DFT results

| compound | symmetry | method | bulk modulus [GPa] |
|---|---|---|---|
| LiNi2Co | P4/mmm, No. 123 | PET-OMat-S (machine-learned potential) | 96 |
| ZnMn3SeTe3 | P3m1, No. 156 | PET-OMat-S (machine-learned potential) | 39 |